DFT results

When a free-standing HfO2 slab (parent phase: non-polar orthorhombic Pbcn, orientation: (111), cation layers: 5) (top and bottom surfaces each with 1 HF added per 48 Å², Miller indices of the 4.9 × 5.7 × 5.2 Å cell) is calculated with LDA on r2SCAN+rVV10 geometries (remark: not checked against measurements; sensitive to the arrangement of H), the absolute value of the vacuum-level discontinuity across the film is 0.00 eV.

When a free-standing (001) slab of monoclinic (P21/c) ZrO2 with 6 cation layers (with 1 adsorbed NH3 per face in a 27 Å² surface unit cell) is calculated with r2SCAN+rVV10 (remark: not checked against measurements; sensitive to the arrangement of H), the absolute value of the vacuum-level discontinuity across the film is 0.00 eV and the ionisation energy change ΔIE from the bare film (bulk band-edge reference, two-face average) is -1.11 eV.

We ran LDA on r2SCAN+rVV10 geometries on a free-standing (010) slab of monoclinic (P21/c) Hf0.5Zr0.5O2 with 6 cation layers (4 H2O adsorbed on each side of the slab per 27 Å² cell, alternating Hf and Zr cation planes) (remark: not checked against measurements; some molecules are loosely bound and turn easily; sensitive to the arrangement of H) and found that its absolute value of the vacuum-level discontinuity across the film is 1.21 eV.